## P42/mnm Ti2N(110) on Fd-3m LiGa(110)
r2SCAN+rVV10 results
interfacial work of separation: 2.98 J/m^2
shortest film–substrate distance: 2.53 angstrom
V_CPD: -0.698 eV

## film of Au (111) (Fm-3m) on Sb (0001) (R-3m)
r2SCAN+rVV10 results
interfacial work of separation: 1.12 J/m^2
shortest film–substrate distance: 2.67 angstrom
V_CPD: 1.04 eV

## Fm-3m PbSe(110) on R-3m Sr3P2O8(01-12)
r2SCAN+rVV10 results
interfacial work of separation: 0.473 J/m^2
shortest film–substrate distance: 2.60 angstrom
interface dipole: 0.978 eV

## two-layer SiH slab
r2SCAN+rVV10 results
work of adhesion: 0.127 J/m^2
shear stiffness: 16.0 GPa/nm
vertical separation Δz from the lower layer's top atom to the upper layer's bottom atom: 1.34 angstrom

## film of Nb2O5 (001) (C2/c) on Ag2GeS3 (100) (Cmc21)
r2SCAN+rVV10 results
interfacial work of separation: 0.233 J/m^2
shortest film–substrate distance: 2.57 angstrom
interface dipole: -0.00632 eV

## Fd-3m YPt2(111) on Cmc21 Si2N2O(110)
r2SCAN+rVV10 results
remark: this method failed a lab check: work of separation
interfacial work of separation: 3.07 J/m^2

## film of Ta2C (10-10) (P-3m1) on Ta2Te3 (20-1) (C2/m)
r2SCAN+rVV10 results
interfacial work of separation: 1.73 J/m^2
shortest film–substrate distance: 2.72 angstrom
V_CPD: -1.02 eV

## film of MoB2 (10-14) (R-3m) on BaTe3 (100) (P-421m)
r2SCAN+rVV10 results
remark: this method failed a lab check: work of separation
interfacial work of separation: 1.42 J/m^2

## film of PtCoO2 (0001) (R-3m) on LaNi2 (111) (Fd-3m)
r2SCAN+rVV10 results
interfacial work of separation: 4.61 J/m^2
shortest film–substrate distance: 2.51 angstrom
V_CPD: 1.73 eV

## film of YPd3 (111) (Pm-3m) on MoSe2 (0001) (P63/mmc)
r2SCAN+rVV10 results
remark: this method failed a lab check: work of separation
interfacial work of separation: 1.28 J/m^2

## I41md TaAs(103) on R-3m NaYS2(0001)
r2SCAN+rVV10 results
remark: this method failed a lab check: work of separation
interfacial work of separation: 0.339 J/m^2

## film of BiTi8O7 (010) (Cmmm) on TaN (100) (Fm-3m)
r2SCAN+rVV10 results
interfacial work of separation: 2.41 J/m^2
shortest film–substrate distance: 2.08 angstrom
V_CPD: 0.0310 eV

## Pm-3n Mo3Ge(110) on P21/m ZrS3(001)
r2SCAN+rVV10 results
remark: this method failed a lab check: work of separation
interfacial work of separation: 2.52 J/m^2

## film of ScSi (010) (Cmcm) on MgAu (110) (Pm-3m)
r2SCAN+rVV10 results
interfacial work of separation: 1.68 J/m^2
shortest film–substrate distance: 2.51 angstrom
V_CPD: -1.43 eV

## F-43m AlSb(110) on F-43m ZnSe(100)
r2SCAN+rVV10 results
interfacial work of separation: 0.892 J/m^2
shortest film–substrate distance: 2.38 angstrom
interface dipole: -1.14 eV

## film of CaI2 (0001) (P-3m1) on PbI2 (0001) (P63mc) [4H polytype]
r2SCAN+rVV10 results
interfacial work of separation: 0.176 J/m^2
shortest film–substrate distance: 4.22 angstrom
interface dipole: -0.0875 eV

## film of Sn (110) (I41/amd) on PaAs (100) (Fm-3m)
r2SCAN+rVV10 results
interfacial work of separation: 1.38 J/m^2
shortest film–substrate distance: 3.15 angstrom
V_CPD: 1.30 eV

## film of Cr5B3 (001) (I4/mcm) on Cu3VSe4 (100) (P-43m)
r2SCAN+rVV10 results
remark: this method failed a lab check: work of separation
interfacial work of separation: 2.52 J/m^2

## film of YbIn (111) (Pm-3m) on NbTe4 (111) (P4/mcc)
r2SCAN+rVV10 results
interfacial work of separation: 2.14 J/m^2
shortest film–substrate distance: 2.85 angstrom
V_CPD: -1.74 eV

## two-layer V2PdSe6 slab
r2SCAN+rVV10 results
remark: this method failed a lab check: work of separation
work of adhesion: 0.384 J/m^2

## film of W (110) on Nb2O5 (111)
r2SCAN+rVV10 results
remark: this method failed a lab check: a work of adhesion's change between two substrates
interfacial work of separation: 2.03 J/m^2
adhesion work (no more than twice the surface energy of the metal): 2.03 J/m^2
wetting angle: 119 degrees

## film of LuMg (100) (Pm-3m) on InGaN2 (010) (Pmc21) [wurtzite (10-10)]
r2SCAN+rVV10 results
remark: this method failed a lab check: work of separation
interfacial work of separation: 3.03 J/m^2

## Pnma ThSe2(101) on P4mm BaTiO3(210), fit 3
r2SCAN+rVV10 results
interfacial work of separation: 1.18 J/m^2
shortest film–substrate distance: 2.13 angstrom
interface dipole: 1.60 eV

## film of Cu (100) (Fm-3m) on MnPd (001) (P4/mmm)
r2SCAN+rVV10 results
interfacial work of separation: 3.04 J/m^2
shortest film–substrate distance: 2.41 angstrom
V_CPD: -0.0333 eV

## film of ZrOS (110) (P213) on LaInO3 (100) (Pnma)
r2SCAN+rVV10 results
interfacial work of separation: 1.95 J/m^2
shortest film–substrate distance: 2.02 angstrom
interface dipole: 1.29 eV

## Pnma SrGd2O4(001) on F-43m GaAs(110)
r2SCAN+rVV10 results
interfacial work of separation: 0.758 J/m^2
shortest film–substrate distance: 1.89 angstrom
interface dipole: -1.58 eV

## film of Pt (111) (Fm-3m) on ThSiO4 (100) (I41/amd)
r2SCAN+rVV10 results
remark: this method failed a lab check: work of separation
interfacial work of separation: 1.24 J/m^2

## film of Zr5Ge3 (10-10) (P63/mcm) on YPtSb (110) (F-43m)
r2SCAN+rVV10 results
remark: this method failed a lab check: work of separation
interfacial work of separation: 2.77 J/m^2

## film of Ta (110) (Im-3m) on ZrO2 (110) (Fm-3m), fit 3
r2SCAN+rVV10 results
remark: this method failed a lab check: work of separation
interfacial work of separation: 2.30 J/m^2

## film of Cu2ZnSiTe4 (001) (I-42m) on LaOF (001) (P4/nmm)
r2SCAN+rVV10 results
interfacial work of separation: 0.509 J/m^2
shortest film–substrate distance: 2.22 angstrom
interface dipole: -0.356 eV

## film of Ti2AlC (0001) (P63/mmc) on Cu (111) (Fm-3m), fit 2
r2SCAN+rVV10 results
interfacial work of separation: 4.29 J/m^2
shortest film–substrate distance: 2.50 angstrom
V_CPD: -0.214 eV

## film of NbN (100) (Fm-3m) on HfZrO4 (001) (P21) [ferroelectric hafnia (100)]
r2SCAN+rVV10 results
remark: this method failed a lab check: work of separation
interfacial work of separation: 2.25 J/m^2